Simulation summary

| formula | symmetry | experiment | theory | aggregate compressional wave velocity VP [km/s] | polycrystalline shear wave velocity [km/s] | Debye temperature from elastic constants [K] |
|---|---|---|---|---|---|---|
| cubic BaSnO3 | Pm-3m | longitudinal speed of sound 6373 m/s (cubic, ceramic, ultrasonic pulse-echo), transverse speed of sound 3333 m/s (cubic perovskite), Debye temperature 497 K (cubic, single crystal, calorimetric) | PET-OMat-S (machine-learned potential) | 6.032 | 3.566 | 480.1 |